{"formula": "isolated Co adatom on Cu(111)", "xc": "transition-state theory on r2SCAN+rVV10", "remark": "this method missed its lab check on barriers; only a scale, as the barrier is under 3 kT", "rate per path of hopping in the easiest direction (25 °C) [s⁻¹]": 5e+11, "rate per path of hopping in the easiest direction (100 °C) [s⁻¹]": 6.7e+11, "rate per path of hopping in the easiest direction (250 °C) [s⁻¹]": 9.3e+11, "rate per path of hopping in the easiest direction (400 °C) [s⁻¹]": 1.1e+12}
{"formula": "single Mo atom adsorbed on the Ru(0001) surface at 1/4 ML C coverage", "xc": "transition-state theory on PBEsol", "remark": "not checked against measurements; the added element's arrangement is assumed; the prefactor is assumed, and may be tenfold off", "rate per path of hopping in the easiest direction (25 °C) [s⁻¹]": 900, "rate per path of hopping in the easiest direction (100 °C) [s⁻¹]": 110000, "rate per path of hopping in the easiest direction (250 °C) [s⁻¹]": 2.7e+07, "rate per path of hopping in the easiest direction (400 °C) [s⁻¹]": 6.2e+08}